DFT results

[r²SCAN] N-niobium(V) oxide(201̄) slab, terminated by O (out of NbO), with Nb (out of NbO₂), 2 O (out of NbO₂), Nb (out of NbO) and 2 O beneath: displacement of surface oxygen atoms away from the middle of the slab = 0.03 Å
[r²SCAN] tetragonal NdRu₂P₂(001) slab (I4/mmm), terminated by a half layer of Nd, with P beneath: displacement of surface neodymium atoms away from the middle of the slab = -0.40 Å
[HSE06] orthorhombic NaRhZrO₄ (Imma), N substitutional on O, site 8h at 0 0.05 0.25: donor level (+1/0) above E_v = 0.18 eV, donor level (+1/0) below E_c = 2.90 eV, acceptor level (0/-1) above E_v = 1.63 eV, acceptor level (0/-1) below E_c = 1.45 eV
[HSE06] Rh2O3 (Pbcn), (010) surface, ending in O over 2 O, from the bulk band edges: electron affinity χ = 4.5 eV